Simulation summary

| Crystal | Symmetry | System | Method | Remark | Result | measured |
|---|---|---|---|---|---|---|
| trigonal SiGe | #164 | - | GGA-PBEsol | - | volume per atom 21.4 A^3/atom | - |
| alpha-beryllium dichloride | #72 | +2% (100) biaxial strain, out-of-plane dimension fixed | rVV10 | without LO-TO splitting | maximum zone-center phonon frequency (no LO-TO splitting) 651 cm-1 | - |
| rhombohedral BiSbTe₃ | #160 | under biaxial strain of -0.75% in the (0001) plane | PBE+D3(BJ) | - | lowest zone-centre optic mode frequency (negative when imaginary) 46.61 cm-1 | - |
| tetragonal Al₆CuCoMo | #107 | - | PET-OMat-S (machine-learned potential) | - | Voigt–Reuss–Hill shear modulus 32.86 GPa; aggregate Young's modulus Y (VRH) 88.90 GPa; elastic constant C11 124.2 GPa; elastic constant C12 97.06 GPa; elastic constant C13 80.65 GPa; elastic constant C33 140.8 GPa | - |
| ScNbSn4 | I422 | +0.75% biaxial strain in the (110) plane | GGA-PBEsol | - | density of states N(E) averaged over approximately E_F ± 0.2 eV 0.750 states/eV per atom; strain energy 1.116 meV atom⁻¹; ⟨σ_∥⟩ (tension positive) 1.079 GPa | - |
| cubic Cs (caesium) | #229 | - | PBE+D4 | - | theoretical energy gap 0.00 eV | band gap 0 eV (bcc, a metal, no gap) |
| trigonal Co₂W | #164 | - | GGA-PBEsol | - | mass per unit volume 13.47 g/cm³; average nearest-neighbor distance ⟨d_NN⟩ 2.495 Å; unit cell dimension a 2.636 Å; unit-cell edge length c 6.183 Å; average nearest-neighbor distance at the 12-coordinate W site 2.633 Å | - |
| orthorhombic AlB₂P₃ | #38 | - | HSEsol | - | theoretical minimum direct band gap 1.468 eV | - |
| hexagonal MoVP₂ | #187 | - | GGA-PBEsol | doubtful: it includes the strain energy of another functional's geometry | ΔE_f -0.54 eV atom⁻¹ | - |
| tetragonal Nb₂CaBaO₆ | #123 | +5.4% [001]/[110] shear strain | GGA-PBE | - | density of states N(E) averaged over approximately E_F ± 0.2 eV 0.243 states/eV per atom | - |
| orthorhombic HNiS₂ | #63 | - | r2SCAN meta-GGA | - | density of states N(E) averaged over approximately E_F ± 0.2 eV 0.233 states/eV per atom | - |
| cubic Cu₂AgSb | #216 | - | PET-MAD-S 1.6 (machine-learned potential) | without LO-TO splitting | maximum zone-center phonon frequency (no LO-TO splitting) 125 cm-1 | - |
| rhombohedral GaIn₂AlO₆ | #146 | - | MACE-MPA-0+D3(BJ) (machine-learned potential) | - | Voigt–Reuss–Hill shear modulus 82.08 GPa; aggregate Young's modulus Y (VRH) 214.9 GPa; elastic constant C11 328.3 GPa; elastic constant C12 160.3 GPa; elastic constant C13 117.0 GPa; elastic constant C33 263.7 GPa | - |
| orthorhombic Mn₂TbBaO₆ | #65 | - | PBE+U | - | ΔE_f -2.72 eV atom⁻¹ | - |
| tetragonal TiTaC₂ | #123 | - | GGA-PBE | - | volume per atom 10.7 A^3/atom | - |
| BaSrTi2O6 | I4mm | +2% uniaxial strain along [100], other dimensions held | GGA-PBEsol | - | theoretical energy gap 1.76 eV | Ba0.5Sr0.5TiO3 (alloy, Pm-3m): optical gap 3.2 eV (film, spin-coated at 8000 rpm on Si, annealed at 850 C, Tauc plot from reflectance) |